Simulation summary

CaMgIn₂ (No. 225) / r2SCAN / plasma frequency ωp: 4.95 eV / root mean square (RMS) electron velocity on the Fermi surface: 8.55 ×10⁵ m/s / ρλ: 18.9 ×10⁻¹⁶ Ω m²
CoRh₂Ir₂ (No. 71) / r2SCAN / plasma frequency ωp: 5.50 eV / root mean square (RMS) electron velocity on the Fermi surface: 3.78 ×10⁵ m/s / ρλ: 6.72 ×10⁻¹⁶ Ω m² / ωp,min: 4.19 eV / maximum plasma energy ħω_p: 6.98 eV / ρλ along the most favorable axis: 4.55 ×10⁻¹⁶ Ω m²
Ba₆Rh₂Pt (No. 162) / r2SCAN / plasma frequency ωp: 2.11 eV / root mean square (RMS) electron velocity on the Fermi surface: 3.68 ×10⁵ m/s / ρλ: 42.7 ×10⁻¹⁶ Ω m² / ωp,min: 1.93 eV / maximum plasma energy ħω_p: 2.44 eV / ρλ along the most favorable axis: 32.2 ×10⁻¹⁶ Ω m²
MgGeP (No. 166) / r2SCAN / plasma frequency ωp: 0.87 eV / root mean square (RMS) electron velocity on the Fermi surface: 3.94 ×10⁵ m/s / ρλ: 300 ×10⁻¹⁶ Ω m² / ωp,min: 0.49 eV / maximum plasma energy ħω_p: 1.01 eV / ρλ along the most favorable axis: 242 ×10⁻¹⁶ Ω m²
NbPdP (Pnma) / r2SCAN / plasma frequency ωp: 2.59 eV / root mean square (RMS) electron velocity on the Fermi surface: 4.14 ×10⁵ m/s / ρλ: 31.3 ×10⁻¹⁶ Ω m² / ωp,min: 2.42 eV / maximum plasma energy ħω_p: 2.83 eV / ρλ along the most favorable axis: 28.2 ×10⁻¹⁶ Ω m²
Sr₃Rh₂Pd₂As₄ (No. 164) / r2SCAN / plasma frequency ωp: 4.44 eV / root mean square (RMS) electron velocity on the Fermi surface: 6.18 ×10⁵ m/s / ρλ: 17.1 ×10⁻¹⁶ Ω m² / ωp,min: 0.34 eV / maximum plasma energy ħω_p: 5.43 eV / ρλ along the most favorable axis: 11.4 ×10⁻¹⁶ Ω m²
Zr₃Au₄ (No. 139) / r2SCAN / plasma frequency ωp: 3.47 eV / root mean square (RMS) electron velocity on the Fermi surface: 4.66 ×10⁵ m/s / ρλ: 19.8 ×10⁻¹⁶ Ω m² / ωp,min: 1.76 eV / maximum plasma energy ħω_p: 4.06 eV / ρλ along the most favorable axis: 14.3 ×10⁻¹⁶ Ω m²
Y₅Rh₂Cu (No. 140) / r2SCAN / plasma frequency ωp: 2.15 eV / root mean square (RMS) electron velocity on the Fermi surface: 2.69 ×10⁵ m/s / ρλ: 30.3 ×10⁻¹⁶ Ω m² / ωp,min: 2.05 eV / maximum plasma energy ħω_p: 2.20 eV / ρλ along the most favorable axis: 29.4 ×10⁻¹⁶ Ω m²